With DFT (PBEsol), we obtain for a hexagonal Mo<sub>3</sub>N<sub>4</sub>W(11-20) slab (P-6m2) (5.7 Å thick film) a work function Φ of 4.3 eV.
Calculations on rhombohedral AsIn<sub>2</sub>P (R-3m) with PET-OMat-S (machine-learned potential) yield an atomic volume of 22 Å³/atom.
With PBE+D3(BJ), we obtain for an isolated sheet of monoclinic HfPtSe<sub>2</sub>Te<sub>2</sub> (Pm) (layer count 1) a heat of formation of -0.5 eV atom⁻¹.
With DFT (PBEsol), we obtain for a trigonal HfOTe(11-20) slab (P3m1) (8.8 Å thick film) an ionization energy of 5.6 eV.
With WC, we obtain for a tetragonal HfO<sub>4</sub>V(100) slab (P-42<sub>1</sub>m) (4.7 Å thick film) a net magnetization of 0.2 μB/atom.
With WC, we obtain for SnSiGe2 (R3m) (remark: doubtful) a near-Fermi-level density of states (DOS, window half-width ≈ 0.2 eV) of 0.049 states/eV per atom.
With PW91, we obtain for neutral V<sub>Cu</sub> in stannite-type CuInSe<sub>4</sub>Zn<sub>2</sub> (32-atom supercell, referenced to the pure elements) (remark: doubtful: it includes the strain energy of another functional's geometry) an E<sub>form</sub> of 0.5 eV.
Calculations on O<sub>H</sub> in ε-H<sub>2</sub>Ti (I4/mmm) (doped with 6.25% oxygen) with DFT (LDA) yield a near-Fermi-level density of states (DOS, window half-width ≈ 0.4 eV) of 0.417 states/eV per atom.
Calculations on a rhombohedral MgO<sub>4</sub>Zn<sub>3</sub>(11-20) slab (R-3m) (7.6 Å thick film) with PET-OMAD-S (machine-learned potential) yield an E<sub>surf</sub> of 1.8 J/m^2.
With SevenNet-l3i5 (machine-learned potential), we obtain for Zr2NiZnGe2 (Immm) an atomic volume of 17 Å³/atom.
Calculations on monoclinic Re<sub>4</sub>S<sub>3</sub>Se<sub>2</sub>Te<sub>3</sub> (Cm) with DFT (PBE) (remark: doubtful: it includes the strain energy of another functional's geometry) yield a heat of formation of -0.1 eV atom⁻¹.
Calculations on monoclinic InO<sub>3</sub>Sc (C2/m) with DFT (PBEsol) yield a heat of formation of -2.6 eV atom⁻¹.